We ran DFT-r2SCAN on Cu2GaAlOSe3 (space group P1) (on the lattice of Cu2InAlOSe3) (remark: without LO-TO splitting) and found that its highest optical phonon frequency at Γ is 725 cm^-1. When trigonal C4 Si1 Ta1 Zr2 (space group P3m1) (+1.5% isotropic strain within the (11-20) plane) is calculated with DFT-PBEsol (remark: without LO-TO splitting), the highest optical phonon frequency at Γ is 735 cm^-1. When Hf3Si2 (space group P4/mbm) (-0.5% biaxial strain in the (001) plane) is calculated with HSE12s+SOC, the DOS near EF (about ±0.2 eV) is 0.501 states/eV per atom. We ran DFT-PBEsol on orthorhombic Ge1 Pt1 Y2 (space group Amm2) and found that its DOS near EF (about ±0.2 eV) is 0.533 states/eV per atom, its avg. Fermi velocity vF is 3.642 10⁵ m/s, its Hill-averaged shear modulus GH is 42.72 GPa, its Young's modulus E in the Hill approximation is 112.0 GPa, its VRH Poisson's ratio is 0.311 and its vL (polycrystal) is 4.303 km/s. We ran PET-OMat-S (machine-learned potential) on monoclinic ordered Sr0.5Ca0.5O2 (space group C2) (-1.5% isotropic strain within the (001) plane) and found that its cell volume per atom is 14 Å³ per atom. We ran DFT-HSE06 on orthorhombic Co1 Si2 Zr2 (space group Immm) and found that its minimum optical phonon frequency ω_min at the Γ point (imaginary modes negative) is 162.0 cm^-1. When B20 PdAl (applied [110]–[001] shear of +0.75%) is calculated with SCAN, the calculated band gap is 0.0 eV. When rhombohedral F6 Fe1 Sc1 (space group R-3) is calculated with r²SCANh, the net magnetic moment μ is 0.6 μB/atom. We ran DFT-r2SCAN on orthorhombic ordered ZnSe0.8Te0.2 (space group Imm2) and found that its average high-frequency dielectric constant is 6.748 and its static refractive index n(0) averaged over directions is 2.598. When SrPb5Te6 (space group C2/m) (+4.5% biaxial strain in the (010) plane) is calculated with r²SCAN+rVV10, the cell volume per atom is 37 Å³ per atom. When orthorhombic Pb1 Rh2 Sn3 (space group Fmm2) is calculated with DFT-r2SCAN, the formation energy from the elements is -0.3 eV atom⁻¹. We ran DFT-HSE06 on monoclinic Br1 H1 S1 Tl2 (space group P2_1/m) and found that its calculated smallest valence-to-conduction band gap at the same k-point is 2.512 eV. When rhombohedral Hg7 S2 Se2 Te3 (space group R3m) is calculated with PET-OMat-S+D3(BJ) (machine-learned potential), the cell volume per atom is 31 Å³ per atom. We ran HSE06+D3(BJ) on triclinic Br1 Co1 I3 Zn1 (space group P1) (remark: doubtful) and found that its CBM effective mass is 3.26 mₑ. When Na2GeBrCl3 (space group Amm2) is calculated with PET-OMat-S (machine-learned potential) (remark: doubtful: the cell and its end members may not have kept one structure), the ΔH_mix relative to Na2GeBr4 (Cmmm) and Na2GeCl4 (Cmmm) is -5.221 meV per atom. When cubic V1 W1 (space group Pm-3m) is calculated with DFT-r2SCAN, the density is 13.52 g cm⁻³, the mean distance to the closest neighbouring atom is 2.655 Å, the lattice constant a is 3.066 Å and the min. NN distance for W is 2.655 Å. We ran PET-OMat-S (machine-learned potential) on NbFe4 (space group I4/mmm) (remark: without LO-TO splitting) and found that its highest optical phonon frequency at Γ is 275 cm^-1. When tetragonal Pd2 Sr1 Zr1 (space group P4/mmm) (-1% isotropic strain within the (001) plane) is calculated with rev-vdW-DF2, the DOS near EF (about ±0.2 eV) is 0.671 states/eV per atom, the avg. Fermi velocity vF is 3.998 10⁵ m/s, the E_strain is 2.200 meV per atom and the average in-plane stress (tensile positive) is -1.531 GPa. When PdAlO2 (space group R-3m) is calculated with SevenNet-0 (machine-learned potential), the B0 is 201 GPa. We ran r²SCAN+rVV10 on CrAlS3 (space group Cmc21) (on the lattice of CrAlSe3) and found that its mean distance to the closest neighbouring atom is 2.320 Å and its average S-site bond length (first coordination sphere) is 2.417 Å. We ran G0W0+BSE on Sc2ZnSnO6 (space group R3) (+2% uniaxial strain along [0001], other dimensions held) and found that its 589 nm refractive index with excitonic contributions included is 2.122. When tetragonal Ag1 Cs1 H2 I4 (space group I422) is calculated with DFT-r2SCAN, the cell volume per atom is 34 Å³ per atom. We ran DFT-r2SCAN on CaMgSF2 (space group P4mm) (remark: doubtful: two programs disagree under PBEsol) and found that its lattice thermal conductivity (κxx + κyy + κzz)/3 at 300 K is 8.255 W/m·K, its c-axis κ_lat at 300 K is 6.198 W/m·K and its Tr(κL)/3 at 300 K with zero isotopic mass variance is 8.327 W/m·K. We ran DFT-HSE06 on CdTa2O6 (space group Imm2) and found that its cell volume per atom is 13 Å³ per atom. We ran PET-OMat-S (machine-learned potential) on PdAu5 (space group Cmmm) and found that its cell volume per atom is 17 Å³ per atom. We ran DFT-HSE06 on YZrP2 (space group R-3m) and found that its cell volume per atom is 20 Å³ per atom. We ran DFT-r2SCAN on rhombohedral ordered GaP0.75As0.25 (space group R-3m) (remark: without LO-TO splitting) and found that its highest optical phonon frequency at Γ is 258 cm^-1. When orthorhombic Bi2SiO5 (space group Cmc2_1) ((100) in-plane biaxial strain of -1.5%, no out-of-plane cell relaxation) is calculated with DFT-r2SCAN (remark: without LO-TO splitting), the highest optical phonon frequency at Γ is 1056 cm^-1. We ran DFT-HSE06 on tetragonal Al1 Co1 Ti1 (space group I4mm) and found that its C13 is 122.1 GPa, its C33 is 216.3 GPa, its C44 is 94.20 GPa, its VRH Poisson's ratio is 0.273, its vL (polycrystal) is 7.043 km/s and its shear sound speed (polycrystalline) is 3.938 km/s. We ran r²SCAN+D3(BJ) on hexagonal ordered Cs0.5Rb0.5LaO2 (space group P-6m2) (-1.5% isotropic strain within the (0001) plane) and found that its cell volume per atom is 20 Å³ per atom. When orthorhombic Cs1 F7 Lu1 Sc1 (space group Amm2) is calculated with SOGGA, the cell volume per atom is 16 Å³ per atom. We ran r²SCAN+D3(BJ) on Hf2SnS2Se4 (space group P3m1) (-1.5% biaxial strain in the (0001) plane) and found that its calculated smallest valence-to-conduction band gap at the same k-point is 1.584 eV.